Calculated properties

Q: What does optPBE-vdW give for a 2D sheet of S2Ti (#186) (3-layer-thick film) (remark: doubtful: the smearing may have much effect on the result)?
A: The conduction band minimum below the vacuum level is 5.96 eV.

Task: estimate the DFT (r2SCAN) result for a sheet of Sn2S3.
Answer: conduction band minimum below the vacuum level 4.59 eV

Task: estimate the mBEEF result for the (110) surface plane of AlCrHfRu (#216) (film 19.8 angstroms in thickness) (remark: doubtful: it includes the strain energy of another functional's geometry).
Answer: γ_surf 2.37 J m⁻²

Q: What does HSE06+D3(BJ) give for a Ge-for-In substitution (site 3 of 8) in In8S3Se3Te2 (#6) (site fraction 1/16) (remark: doubtful)?
A: The calculated max. energy gap near EF is 0.360 eV, the total spin magnetic moment of the cell is 0.500 Bohr magnetons and the max. atomic spin moment ms is 0.073 Bohr magnetons.

Q: What does DFT-PBEsol give for the (001) surface plane of Ge2MoSi4Ta2 (#5) (film 19.8 angstroms in thickness)?
A: The calculated electronic band gap is 0.00 eV.

Task: estimate the MS2 result for the neutral Nb vacancy in AlBa2NbO6 (#123) (supercell of 40 atoms).
Answer: total spin magnetic moment of the cell 5 Bohr magnetons and max. atomic spin moment ms 0.544 Bohr magnetons

Task: estimate the r2SCAN+D3(BJ)+SOC result for the (100) surface plane of perovskite HfS3Sr (#62) (film 10.6 angstroms in thickness).
Answer: γ_surf 0.83 J m⁻²

Task: estimate the MACE-MPA-0 (machine-learned potential) result for Sr2Rh3Sb4 (Fmmm).
Answer: formation energy -0.64 eV atom⁻¹

Task: estimate the DFT (r2SCAN) result for the (110) surface of Ti2V2GaS8 (Imm2) (4.8 Å film).
Answer: total magnetic moment per atom 0.38 μB per atom

Task: estimate the DFT-PBEsol result for a Zr-for-U substitution in Si3U (#221) (site fraction 1/8).
Answer: substitutional energy 0.48 eV

Task: estimate the hybrid DFT (HSE06) result for the (010) surface plane of Ag2HgS3SeSi (#8) (film 7.9 angstroms in thickness).
Answer: average distance from each atom to its closest neighbor 2.276 Å, height difference between the highest and lowest nuclei in the film 7.833 Å and smallest interatomic separation 2.049 Å

Q: What does DFT (LDA) give for the (010) surface plane of Cd2PbSeTe2 (#8) (film 4.5 angstroms in thickness) (remark: doubtful: it includes the strain energy of another functional's geometry)?
A: The γ_surf is 0.29 J m⁻².

Task: estimate the r2SCAN+SOC result for the (110) surface plane of AgAuSr (#62) (film 4.0 angstroms in thickness) (remark: doubtful: it includes the strain energy of another functional's geometry).
Answer: γ_surf 0.82 J m⁻²

Q: What does hybrid DFT (HSE06) give for a thin film exposing the (11-20) face of GaNTi2 (approximately 9 Å thick, indexed in the ordered unit cell, with Hf on the outermost Ti sites)?
A: The density of electronic states g(E) within roughly 0.2 eV on either side of the Fermi level is 0.375 states/eV per atom, the DOS spin polarization near EF is 1.76 % and the max. atomic spin moment ms is 0.080 Bohr magnetons.

Task: estimate the PET-OMAD-S (machine-learned potential) result for CsLaSTe (#1).
Answer: V/N 36.6 Å^3/atom

Task: estimate the DFT (r2SCAN) result for the (11-20) surface of HfTiNi2 (R-3m) (6.2 Å film).
Answer: average distance from each atom to its closest neighbor 2.477 Å, height difference between the highest and lowest nuclei in the film 4.225 Å and smallest interatomic separation 2.385 Å